When O interstitial near the amorphous Hf0.5Zr0.5O2/amorphous SiO2 interface (on the a-Hf0.5Zr0.5O2 side, 1.2 Å from interface 1, bonds to Zr: 3 at charge +1, 3 at charge -2) is calculated with hybrid DFT (HSE06) (remark: one site in one model; a metastable level; includes a wider rearrangement of the stack; the defect moves or rebonds away from this site; not converged with the cell's size; this method missed its lab check), the (0/-1) charge transition level above the VBM of amorphous Hf0.5Zr0.5O2 is 1.84 eV, the (0/-1) charge transition level below the CBM of amorphous Hf0.5Zr0.5O2 is 3.46 eV, the (0/-1) charge transition level above the VBM of amorphous SiO2 is 2.60 eV and the (0/-1) charge transition level below the CBM of amorphous SiO2 is 4.87 eV.